Calculated properties

According to HSE, the (110) surface of Ag7Cu3 in P4/mmm (4.0 Å film) has a work function of 4.34 eV.
At the HISS level, the (001) surface of Pd3Au8 in C2/m (9.9 Å film) shows a work function of 5.11 eV.
At the GGA-PBEsol level, the (010) surface of Mn2La2CGe2 in C2/m, No. 12 (6.1-Å-thick slab) shows a work function of 3.58 eV.
According to HSE, the (101) surface of IrPtSn4 in P4/mmm (3.7 Å film) has a work function of 4.08 eV.